{"compound": "cubic tantalum monocarbide", "system": "zirconium replacing tantalum, substitution level 1/27", "method": "TM", "ΔE_sub [eV]": -0.73}
{"compound": "Pd2AuAg2In2", "space_group": "C2/m", "method": "r2SCAN", "unit-cell edge length a [Å]": 9.284, "cell length b [Å]": 4.159, "c-axis lattice parameter [Å]": 6.476, "mass per unit volume [g/cc]": 11.43, "mean nearest-neighbour distance [Å]": 2.790, "cell angle beta (conventional cell) [°]": 96.24}
{"compound": "Ga2Al", "space_group": "P4/mmm", "system": "neutral interstitial aluminum, 54-site supercell, μ_Ga at the Ga-rich limit", "method": "HSE06", "remark": "doubtful: it includes the strain energy of another functional's geometry", "E_form [eV]": 0.55}
{"compound": "(001) Pd5Au2Zn2 surface", "space_group": "C2/m", "system": "11.3 Å slab", "method": "optB86b-vdW", "electronic density of states near the Fermi level (within about 0.2 eV) [states/eV per atom]": 0.612}
{"compound": "Rb2AgCoCl6", "space_group": "P-3m1", "method": "PBEsol", "hole effective mass (harmonic mean over directions) [m0]": 2.846, "Voigt–Reuss–Hill shear modulus [GPa]": 5.94, "isotropic Young's modulus in the Voigt–Reuss–Hill (VRH) scheme [GPa]": 15.37, "C11 [GPa]": 27.61, "C12 [GPa]": 8.60}
{"compound": "BaSrBi2O6", "space_group": "Cm", "method": "HSE06", "calculated energy band gap [eV]": 1.08}
{"compound": "(11-20) Mg7Pd2Ag surface", "space_group": "P3m1", "system": "9.2 Å slab", "method": "MACE-MPA-0 (machine-learned potential)", "E_surf [J/m²]": 0.63}
{"compound": "TaIrRh", "space_group": "P63/mmc", "system": "(10-10) surface, 3.8 Å film", "method": "PET-OMAD-S (machine-learned potential)", "E_surf [J/m²]": 2.54}